First-principles data

We ran GGA-PBEsol on interstitial N at the coincidence interface of Si-terminated CoSi2(111) with β-Si3N4(0001) (one impurity atom per 0.49 nm², near-coincidence match of 4:1 surface cells, in-plane rotation 0°, misfit accommodated by straining Si<sub>3</sub>N<sub>4</sub> -1.2% and -1.2%) (remark: the same calculation in r2SCAN missed its lab check; an idealized interface, with no sites tried inside the Si3N4; the fracture surfaces are metastable; includes a transfer of charge that parted faces wouldn't have) and found that its ΔW<sub>sep</sub> per solute atom (Rice-Wang), solute on the Si<sub>3</sub>N<sub>4</sub> fracture surface, negative for embrittlement is 0.77 eV.
We ran r2SCAN+rVV10 on bulk rock-salt TaN (no applied stress) (remark: not checked against measurements) and found that its lattice constant a is 4.387 Å.
We ran optB88-vdW//rev-vdW-DF2 on Al<sub>3</sub>Sc(1 0 0) surface (Pm-3m) (outer planes as cut: AlSc/Al2/AlSc/Al2 at depths of 0.0/2.0/4.1/6.1 Å) (remark: not checked against measurements) and found that its surface formation energy (at mid-range chemical potentials) is 1.40 J m-2.
When a neutral Sb atom interacting with a neutral La atom in vacuum (unrestricted formalism, lowest electronic state obtained) is calculated with scalar-relativistic r2SCAN, the expectation value of S² at a separation of 0.35 Å is 2.01, the expectation value of S² at a separation of 0.4 Å is 2.01, the expectation value of S² at a separation of 0.45 Å is 2.01, the expectation value of S² at a separation of 0.5 Å is 2.01, the expectation value of S² at a separation of 0.6 Å is 2.00 and the expectation value of S² at a separation of 0.7 Å is 0.00.